Computed values

When In incorporated on the Cd sublattice in FrCdCl3 in Pm-3m (sublattice concentration 1/8) is calculated with r2SCAN+rVV10, the substitution energy E_sub is 0.7 eV.